Relaxed structures from a DFT study of the etch step (*Ge)GeBr3 + HBr(g) → *GeH + GeBr4(g) (HBr breaking the last Ge-Ge back bond; once the site has reacted with 2 HBr) on Ge(100)-(2×1), with one Br on each dimer atom

They can include metastable forms, forms that only their symmetry keeps from distorting, and reference structures, such as a clean host or a free molecule. Many lattices were held, and may come from another functional. Learned potentials proposed many of the starting structures, and made any amorphous part.

A slab (10 Br, 56 Ge and 18 H atoms), relaxed in r2SCAN+rVV10 with the first 32 atoms held:
84
Lattice="11.3135 0 0 0 11.3135 0 0 0 25" pbc="T T F"
H 3.677 0.849 6.007
H 9.331 0.846 6
H 4.808 1.98 6.007
H 10.467 1.982 6
H 0.846 3.674 6
H 6.505 3.677 6.007
H 1.982 4.811 6
H 7.637 4.808 6.007
H 3.674 6.503 6
H 9.334 6.505 6.007
H 4.811 7.639 6
H 10.465 7.637 6.007
H 0.849 9.334 6.007
H 6.503 9.331 6
H 1.98 10.465 6.007
H 7.639 10.467 6
Ge 2.828 0 6.937
Ge 8.485 0 6.937
Ge 0 2.828 6.937
Ge 5.657 2.828 6.937
Ge 2.828 5.657 6.937
Ge 8.485 5.657 6.937
Ge 0 8.485 6.937
Ge 5.657 8.485 6.937
Ge 1.414 1.414 8.352
Ge 7.071 1.414 8.352
Ge 4.243 4.243 8.352
Ge 9.899 4.243 8.352
Ge 1.414 7.071 8.352
Ge 7.071 7.071 8.352
Ge 4.243 9.899 8.352
Ge 9.899 9.899 8.352
Ge 0.04 5.632 9.747
Ge 5.653 0.024 9.769
Ge 11.298 0.012 9.763
Ge 2.823 2.85 9.779
Ge 8.498 2.804 9.765
Ge 5.624 5.674 9.768
Ge 2.847 8.45 9.759
Ge 8.468 8.501 9.759
Ge 7.066 4.249 11.108
Ge 9.944 7.072 11.075
Ge 1.423 9.882 11.098
Ge 9.906 1.417 11.239
Ge 4.256 1.468 11.185
Ge 7.037 9.909 11.198
Ge 1.434 4.256 11.255
Ge 4.21 7.044 11.27
Ge 8.534 5.651 12.418
Ge 0.039 8.447 12.495
Ge 2.832 11.289 12.483
Ge 5.698 2.898 12.613
Ge 5.626 8.502 12.647
Ge 8.468 11.293 12.638
Ge 0.026 2.834 12.681
Ge 2.796 5.652 12.808
Ge 7.137 7.027 13.848
Ge 9.907 9.8 13.931
Ge 1.438 1.309 13.987
Ge 7.046 1.411 14.023
Ge 9.864 4.294 13.981
Ge 4.152 9.911 14.042
Ge 4.221 4.149 14.211
Ge 1.328 7.132 14.17
H 6.299 5.897 14.45
Ge 8.92 7.976 15.213
Ge 0.402 10.792 15.217
Ge 5.174 0.442 15.26
Ge 3.306 2.119 15.332
Ge 8.176 3.139 15.295
Ge 10.662 6.194 15.3
Ge 2.229 9.092 15.356
H 7.094 4.215 15.528
Ge 4.647 5.34 16.371
Br 5.421 7.511 16.62
Br 2.445 5.493 17.029
Br 8.823 2.488 17.396
Br 8.537 8.655 17.382
Br 5.783 11.219 17.419
Br 11.068 11.24 17.372
Br 2.665 2.047 17.549
Br 10.621 5.678 17.563
Br 2.488 9.006 17.649
Br 5.715 4.166 18.032

A slab (11 Br, 56 Ge and 19 H atoms), relaxed in r2SCAN+rVV10 with the first 32 atoms held:
86
Lattice="11.3135 0 0 0 11.3135 0 0 0 30" pbc="T T F"
H 3.677 0.849 6.007
H 9.331 0.846 6
H 4.808 1.98 6.007
H 10.467 1.982 6
H 0.846 3.674 6
H 6.505 3.677 6.007
H 1.982 4.811 6
H 7.637 4.808 6.007
H 3.674 6.503 6
H 9.334 6.505 6.007
H 4.811 7.639 6
H 10.465 7.637 6.007
H 0.849 9.334 6.007
H 6.503 9.331 6
H 1.98 10.465 6.007
H 7.639 10.467 6
Ge 2.828 0 6.937
Ge 8.485 0 6.937
Ge 0 2.828 6.937
Ge 5.657 2.828 6.937
Ge 2.828 5.657 6.937
Ge 8.485 5.657 6.937
Ge 0 8.485 6.937
Ge 5.657 8.485 6.937
Ge 1.414 1.414 8.352
Ge 7.071 1.414 8.352
Ge 4.243 4.243 8.352
Ge 9.899 4.243 8.352
Ge 1.414 7.071 8.352
Ge 7.071 7.071 8.352
Ge 4.243 9.899 8.352
Ge 9.899 9.899 8.352
Ge 11.291 0.019 9.759
Ge 2.813 2.843 9.752
Ge 8.504 2.815 9.768
Ge 0 5.642 9.775
Ge 5.631 5.685 9.759
Ge 2.854 8.458 9.763
Ge 8.469 8.501 9.76
Ge 5.679 11.301 9.774
Ge 4.258 1.443 11.119
Ge 7.082 4.274 11.104
Ge 9.862 7.06 11.139
Ge 1.421 9.906 11.094
Ge 9.898 1.407 11.248
Ge 1.401 4.215 11.22
Ge 7.084 9.888 11.24
Ge 4.26 7.088 11.257
Ge 2.836 0.006 12.474
Ge 5.682 2.876 12.495
Ge 11.306 8.49 12.48
Ge 2.819 5.619 12.639
Ge 8.422 5.691 12.578
Ge 0.009 2.796 12.705
Ge 5.751 8.444 12.715
Ge 8.488 11.302 12.708
Ge 4.237 9.944 13.944
Ge 6.999 1.464 13.997
Ge 4.221 4.144 13.988
Ge 9.833 4.261 13.99
Ge 1.358 7.078 13.954
Ge 1.443 1.282 14.055
Ge 9.981 9.863 14.091
Ge 6.858 6.797 14.224
Ge 8.946 7.817 14.91
H 5.045 4.973 14.991
Ge 5.106 0.524 15.247
Ge 3.303 2.284 15.248
Ge 10.8 6.134 15.225
Ge 2.432 8.877 15.174
Ge 8.269 3.012 15.362
Ge 0.658 10.65 15.351
H 7.362 3.917 16.212
H 6.371 6.215 16.412
Br 9.534 1.75 16.842
Br 3.214 8.101 17.213
Br 2.842 2.995 17.399
Br 8.67 9.096 17.358
Br 5.632 0.107 17.464
Br 11.176 5.736 17.473
Br 0.671 10.94 17.659
Br 6.317 5.864 17.837
Ge 8.256 8.823 19.673
Br 6.038 8.949 20.128
Br 9.139 6.887 20.447
Br 9.323 10.625 20.566

A slab (11 Br, 56 Ge and 19 H atoms), relaxed in r2SCAN+rVV10 with the first 32 atoms held:
86
Lattice="11.3135 0 0 0 11.3135 0 0 0 30" pbc="T T F"
H 3.677 0.849 6.007
H 9.331 0.846 6
H 4.808 1.98 6.007
H 10.467 1.982 6
H 0.846 3.674 6
H 6.505 3.677 6.007
H 1.982 4.811 6
H 7.637 4.808 6.007
H 3.674 6.503 6
H 9.334 6.505 6.007
H 4.811 7.639 6
H 10.465 7.637 6.007
H 0.849 9.334 6.007
H 6.503 9.331 6
H 1.98 10.465 6.007
H 7.639 10.467 6
Ge 2.828 0 6.937
Ge 8.485 0 6.937
Ge 0 2.828 6.937
Ge 5.657 2.828 6.937
Ge 2.828 5.657 6.937
Ge 8.485 5.657 6.937
Ge 0 8.485 6.937
Ge 5.657 8.485 6.937
Ge 1.414 1.414 8.352
Ge 7.071 1.414 8.352
Ge 4.243 4.243 8.352
Ge 9.899 4.243 8.352
Ge 1.414 7.071 8.352
Ge 7.071 7.071 8.352
Ge 4.243 9.899 8.352
Ge 9.899 9.899 8.352
Ge 11.295 0.017 9.765
Ge 2.812 2.844 9.756
Ge 8.513 2.8 9.764
Ge 0.004 5.642 9.772
Ge 5.636 5.678 9.756
Ge 2.852 8.461 9.764
Ge 8.468 8.502 9.756
Ge 5.672 11.309 9.772
Ge 4.247 1.439 11.129
Ge 7.072 4.242 11.086
Ge 9.876 7.069 11.128
Ge 1.418 9.897 11.105
Ge 1.401 4.218 11.228
Ge 7.094 9.911 11.229
Ge 9.906 1.408 11.263
Ge 4.247 7.065 11.253
Ge 2.824 0.007 12.49
Ge 5.676 2.866 12.505
Ge 8.451 5.637 12.503
Ge 11.308 8.491 12.49
Ge 0.016 2.808 12.725
Ge 2.81 5.618 12.665
Ge 5.696 8.501 12.666
Ge 8.503 11.3 12.725
Ge 7.006 1.463 14.005
Ge 4.225 4.143 14.006
Ge 9.852 4.305 14.003
Ge 1.352 7.089 13.979
Ge 7.171 7.082 14.002
Ge 4.225 9.96 13.978
Ge 1.455 1.302 14.085
Ge 10.008 9.855 14.084
H 5.048 4.979 15.005
H 6.338 6.256 14.988
Ge 2.412 8.902 15.199
Ge 5.134 0.518 15.28
Ge 3.327 2.278 15.278
Ge 8.266 3.048 15.341
Ge 10.795 6.176 15.282
Ge 9.034 7.982 15.278
Ge 0.632 10.675 15.36
H 7.328 3.99 16.124
Br 9.487 1.83 16.877
Br 3.15 8.16 17.263
Br 2.841 2.922 17.44
Br 8.405 8.497 17.438
Br 5.695 0.052 17.471
Br 11.266 5.62 17.473
Br 0.471 10.842 17.669
Br 6.044 5.346 18.08
Ge 5.246 6.06 20.1
Br 3.009 5.649 20.222
Br 5.626 8.296 20.323
Br 6.334 4.925 21.744

A slab (11 Br, 56 Ge and 19 H atoms), relaxed in r2SCAN+rVV10 with the first 32 atoms held:
86
Lattice="11.3135 0 0 0 11.3135 0 0 0 30" pbc="T T F"
H 3.677 0.849 6.007
H 9.331 0.846 6
H 4.808 1.98 6.007
H 10.467 1.982 6
H 0.846 3.674 6
H 6.505 3.677 6.007
H 1.982 4.811 6
H 7.637 4.808 6.007
H 3.674 6.503 6
H 9.334 6.505 6.007
H 4.811 7.639 6
H 10.465 7.637 6.007
H 0.849 9.334 6.007
H 6.503 9.331 6
H 1.98 10.465 6.007
H 7.639 10.467 6
Ge 2.828 0 6.937
Ge 8.485 0 6.937
Ge 0 2.828 6.937
Ge 5.657 2.828 6.937
Ge 2.828 5.657 6.937
Ge 8.485 5.657 6.937
Ge 0 8.485 6.937
Ge 5.657 8.485 6.937
Ge 1.414 1.414 8.352
Ge 7.071 1.414 8.352
Ge 4.243 4.243 8.352
Ge 9.899 4.243 8.352
Ge 1.414 7.071 8.352
Ge 7.071 7.071 8.352
Ge 4.243 9.899 8.352
Ge 9.899 9.899 8.352
Ge 5.681 11.274 9.746
Ge 11.302 0.015 9.762
Ge 2.812 2.846 9.76
Ge 8.508 2.816 9.766
Ge 5.639 5.689 9.767
Ge 11.291 5.66 9.768
Ge 2.865 8.465 9.76
Ge 8.462 8.492 9.778
Ge 4.242 1.369 11.075
Ge 7.06 4.245 11.108
Ge 1.431 9.89 11.097
Ge 9.898 1.408 11.239
Ge 1.404 4.276 11.2
Ge 9.845 7.057 11.182
Ge 4.273 7.105 11.27
Ge 7.057 9.881 11.255
Ge 5.666 2.773 12.422
Ge 0.025 8.48 12.48
Ge 2.863 11.278 12.494
Ge 0.019 2.846 12.639
Ge 8.413 5.615 12.609
Ge 2.815 5.687 12.645
Ge 8.479 11.289 12.681
Ge 5.662 8.521 12.807
Ge 4.287 4.173 13.85
Ge 1.513 1.409 13.934
Ge 7.026 1.45 13.99
Ge 9.897 4.268 14.019
Ge 1.411 7.168 14.037
Ge 10.005 9.875 13.986
Ge 7.166 7.093 14.205
Ge 4.183 9.993 14.169
H 5.426 5.014 14.45
Ge 3.337 2.394 15.221
Ge 10.88 6.14 15.245
Ge 0.517 10.917 15.218
Ge 5.123 0.656 15.304
Ge 8.177 3.142 15.306
Ge 9.198 8.002 15.328
Ge 2.223 9.095 15.358
H 7.098 4.223 15.527
Ge 5.962 6.672 16.353
Br 3.785 5.91 16.595
Br 5.826 8.878 17.006
Br 0.056 0.25 17.369
Br 8.832 2.532 17.417
Br 2.67 2.775 17.391
Br 0.116 5.523 17.4
Br 5.652 0.696 17.563
Br 9.269 8.644 17.556
Br 2.311 8.839 17.65
Br 7.114 5.611 18.03
H 9.709 6.728 19.455
Br 9.632 6.186 20.774

A slab (11 Br, 56 Ge and 19 H atoms), relaxed in r2SCAN+rVV10 with the first 32 atoms held:
86
Lattice="11.3135 0 0 0 11.3135 0 0 0 30" pbc="T T F"
H 3.677 0.849 6.007
H 9.331 0.846 6
H 4.808 1.98 6.007
H 10.467 1.982 6
H 0.846 3.674 6
H 6.505 3.677 6.007
H 1.982 4.811 6
H 7.637 4.808 6.007
H 3.674 6.503 6
H 9.334 6.505 6.007
H 4.811 7.639 6
H 10.465 7.637 6.007
H 0.849 9.334 6.007
H 6.503 9.331 6
H 1.98 10.465 6.007
H 7.639 10.467 6
Ge 2.828 0 6.937
Ge 8.485 0 6.937
Ge 0 2.828 6.937
Ge 5.657 2.828 6.937
Ge 2.828 5.657 6.937
Ge 8.485 5.657 6.937
Ge 0 8.485 6.937
Ge 5.657 8.485 6.937
Ge 1.414 1.414 8.352
Ge 7.071 1.414 8.352
Ge 4.243 4.243 8.352
Ge 9.899 4.243 8.352
Ge 1.414 7.071 8.352
Ge 7.071 7.071 8.352
Ge 4.243 9.899 8.352
Ge 9.899 9.899 8.352
Ge 11.294 0.016 9.758
Ge 2.816 2.839 9.752
Ge 8.506 2.816 9.771
Ge 0.004 5.639 9.772
Ge 5.629 5.685 9.758
Ge 2.854 8.457 9.767
Ge 8.47 8.502 9.757
Ge 5.678 11.3 9.776
Ge 4.255 1.441 11.125
Ge 7.086 4.282 11.103
Ge 9.868 7.06 11.129
Ge 1.422 9.905 11.102
Ge 9.9 1.401 11.247
Ge 1.404 4.209 11.22
Ge 7.076 9.879 11.24
Ge 4.263 7.086 11.261
Ge 2.835 0.005 12.489
Ge 5.681 2.883 12.492
Ge 11.309 8.482 12.482
Ge 2.822 5.61 12.644
Ge 8.414 5.715 12.569
Ge 0.016 2.785 12.705
Ge 5.769 8.417 12.726
Ge 8.495 11.29 12.699
Ge 4.244 9.923 13.939
Ge 6.995 1.451 13.974
Ge 4.216 4.129 14.003
Ge 9.837 4.275 13.956
Ge 1.36 7.068 13.964
Ge 1.437 1.273 14.083
Ge 9.97 9.836 14.09
Ge 6.821 6.735 14.26
Ge 8.911 7.802 14.932
H 5.041 4.968 15.004
Ge 5.123 0.496 15.241
Ge 10.786 6.133 15.221
Ge 2.433 8.873 15.179
Ge 3.319 2.256 15.267
Ge 8.262 3.024 15.312
Ge 0.64 10.626 15.353
H 7.37 3.91 16.203
Br 9.564 1.756 16.781
Br 3.176 8.125 17.251
Br 5.745 0.057 17.432
Br 2.921 2.967 17.439
Br 11.122 5.671 17.471
Br 8.743 8.796 17.516
Br 0.569 10.868 17.674
Br 6.352 5.943 18.026
H 8.237 2.15 18.86
Ge 7.554 7.524 19.113
Br 7.596 2.522 20.087
Br 6.204 8.978 20.211
Br 9.048 6.614 20.549

A slab (7 Br, 55 Ge and 19 H atoms), relaxed in r2SCAN+rVV10 with the first 32 atoms held:
81
Lattice="11.3135 0 0 0 11.3135 0 0 0 30" pbc="T T F"
H 3.677 0.849 6.007
H 9.331 0.846 6
H 4.808 1.98 6.007
H 10.467 1.982 6
H 0.846 3.674 6
H 6.505 3.677 6.007
H 1.982 4.811 6
H 7.637 4.808 6.007
H 3.674 6.503 6
H 9.334 6.505 6.007
H 4.811 7.639 6
H 10.465 7.637 6.007
H 0.849 9.334 6.007
H 6.503 9.331 6
H 1.98 10.465 6.007
H 7.639 10.467 6
Ge 2.828 0 6.937
Ge 8.485 0 6.937
Ge 0 2.828 6.937
Ge 5.657 2.828 6.937
Ge 2.828 5.657 6.937
Ge 8.485 5.657 6.937
Ge 0 8.485 6.937
Ge 5.657 8.485 6.937
Ge 1.414 1.414 8.352
Ge 7.071 1.414 8.352
Ge 4.243 4.243 8.352
Ge 9.899 4.243 8.352
Ge 1.414 7.071 8.352
Ge 7.071 7.071 8.352
Ge 4.243 9.899 8.352
Ge 9.899 9.899 8.352
Ge 11.296 0.018 9.765
Ge 2.811 2.844 9.756
Ge 8.514 2.8 9.764
Ge 0.005 5.64 9.771
Ge 5.634 5.68 9.755
Ge 2.849 8.463 9.765
Ge 8.47 8.503 9.755
Ge 5.673 11.309 9.771
Ge 4.246 1.438 11.127
Ge 7.072 4.243 11.082
Ge 9.88 7.072 11.125
Ge 1.417 9.899 11.108
Ge 1.4 4.215 11.23
Ge 7.099 9.914 11.229
Ge 9.907 1.408 11.264
Ge 4.247 7.068 11.25
Ge 2.825 0.009 12.493
Ge 5.678 2.866 12.498
Ge 8.454 5.638 12.494
Ge 11.307 8.493 12.493
Ge 0.014 2.806 12.731
Ge 2.811 5.618 12.662
Ge 5.697 8.503 12.66
Ge 8.509 11.3 12.73
Ge 7.012 1.472 14.001
Ge 4.229 4.141 13.999
Ge 9.843 4.305 14.002
Ge 1.355 7.088 13.975
Ge 7.175 7.083 13.99
Ge 4.229 9.959 13.976
Ge 1.458 1.301 14.095
Ge 10.013 9.857 14.097
H 5.057 4.973 14.995
H 6.348 6.255 14.98
Ge 2.422 8.892 15.201
Ge 5.145 0.516 15.274
Ge 3.341 2.276 15.278
Ge 10.796 6.174 15.271
Ge 9.032 7.975 15.275
Ge 8.261 3.055 15.354
Ge 0.646 10.669 15.369
H 7.339 3.975 16.182
Br 9.519 1.798 16.832
Br 3.193 8.118 17.242
Br 2.892 2.927 17.448
Br 8.368 8.424 17.441
Br 5.715 0.042 17.46
Br 11.262 5.605 17.458
Br 0.483 10.836 17.677
